- InBAsSb [Pmm2], +1% biaxial strain in the (001) plane: PBEsol cell length a 3.463 angstrom, cell parameter along the b axis 4.088 angstrom, crystal density 5.983 g/cc, average nearest-neighbor distance 2.285 angstrom, shortest B–neighbor distance in the first coordination shell 2.079 angstrom, longest B–neighbour distance in the first coordination sphere 2.079 angstrom
- LiFeS2 [C2/m], -1.5% biaxial strain in the (001) plane: PBEsol cell length a 5.747 angstrom, cell parameter along the b axis 3.332 angstrom, lattice parameter c 5.652 angstrom, crystal density 3.894 g/cc, average nearest-neighbor distance 2.321 angstrom, shortest S–neighbor distance in the first coordination shell 2.252 angstrom
- Hf₂ZrCr₂N₅ (hafnium zirconium chromium nitride) [R3m], +1.5% biaxial strain in the (0001) plane: PBEsol cell length a 3.163 angstrom, lattice parameter c 36.31 angstrom, crystal density 9.853 g/cc, average nearest-neighbor distance 2.165 angstrom, shortest Zr–neighbor distance in the first coordination shell 2.241 angstrom, longest Zr–neighbour distance in the first coordination sphere 2.284 angstrom
- silver sulfobromide [R3]: r²SCAN cell length a 6.764 angstrom, lattice parameter c 8.466 angstrom, crystal density 6.468 g/cc, average nearest-neighbor distance 2.583 angstrom, min. NN distance for Ag 2.510 angstrom